DFT results

HSE06 on r2SCAN geometries run on amorphous InGaZnO4 quenched at 270 K/ps, O atom (bonded to 2 In and 2 Ga; 2.62 Å from the defect) at an O vacancy holding one H (charge -1; as H on metal; the missing O was bonded to 2 In and 2 Ga; nearest metals Ga at 1.8 Å, Ga at 2.3 Å, In at 2.5 Å, Zn at 3.4 Å and In at 3.5 Å) (remark: such values missed their lab check; a learned potential made the glass; the structure isn't a minimum in HSE06; it may ionize in a larger cell; metals trap two of the electrons, and in HSE06 such forms are almost never as stable as charge +1; includes a lasting rearrangement of the glass) finished: ¹⁷O quadrupole coupling C_Q (eQV_zz/h) = 4.18 MHz